Computed values

Cd3TeO6 (R3) | hybrid DFT (HSE06) | computed lowest direct bandgap 2.39 eV | density 7.20 g/cm^3 | E$_{hull}$ (compound itself excluded from the hull) 31 meV atom⁻¹
Hf2In7C (R-3m) | DFT (r2SCAN) | net magnetic moment μ 0.00 μB per atom
NaSbSe$_2$ (R$\bar{3}$m, #166) | DFT (r2SCAN) (remark: without LO-TO splitting) | highest optical phonon frequency at Γ 192 cm-1
Zr$_3$HgN (zirconium mercury nitride) (Pm$\bar{3}$m, #221) | DFT (r2SCAN) | volume 18.0 A^3/atom